a t-ZrO2 (110) slab in vacuum (P42/nmc, 6 cation layers) (H2O adsorbed on both surfaces at 3 per 26 Å² each, indexed to lattice parameters 3.6, 3.6 and 5.2 Å) was studied in PBEsol on r2SCAN+rVV10 geometries (remark: not checked against measurements), where its E_form from bulk monoclinic P21/c and free molecular H2O at 0 K equals -97.1 meV per cation and its polymorph energy of the bulk from which the slab was cut, measured from the monoclinic (P21/c) bulk equals 78.7 meV per cation.